Calculations on the band of the bend of CH bonded to two C and Hf (mixed with the rock of CH3 bonded to N; the 3rd highest in wavenumber of 6 such; 2 modes per cell) at the reacting site after the step Si-H* + HfCp(NMe2)3 → Si-Hf(C5H5)(NMe2)2* + HNMe2 on Si(100)-(2×1), with one H on each dimer atom (1.2 nm² cell) with rev-vdW-DF2 (remark: the product may have lower forms) yield an intensity-weighted average harmonic wavenumber of 1045 cm-1. With r2SCAN+rVV10, we obtain for Na+Ga co-substituted ZnO in the zinc blende structure (cation site fractions: Na 25%, Ga 25%) (zero pressure, one Zn24Na12Ga12O48 SQS) (remark: not checked against measurements) an energy relative to the wurtzite phase of 31.9 meV per formula unit. With optB88-vdW//rev-vdW-DF2, we obtain for the reaction BO* → B* + O* on Mo(321) (remark: the same calculation in rev-vdW-DF2 missed its lab check) an activation barrier relative to the adsorbed reactant of 0.90 eV. With r2SCAN+rVV10, we obtain for antipolar orthorhombic (Pbca) HfO2 with Zr on 25% of the cation sites, with the dopants filling adjacent cation planes in turn, normal to the polar phase's b axis (stress-free, Hf24Zr8O64 cell) a V/N_cation of 33.06 Å^3.